P_Si at the coincidence interface of Pnma NiSi(010) and WC-type TaN(0001) terminated by Ta, one impurity atom per 1.42 nm², near-coincidence match of 5:19 surface cells, in-plane rotation 7.4°, misfit accommodated by straining TaN 3.5% and -3% | DFT (r2SCAN) (remark: not checked against measurements; an idealized interface, with no sites tried inside the TaN; the host has moments that may be an artifact; the conductor would break within itself first) | free-surface segregation energy E$_{seg}$^FS (solute on the TaN fracture surface, referenced to a substitutional site in bulk NiSi, negative if bound) -1.08 eV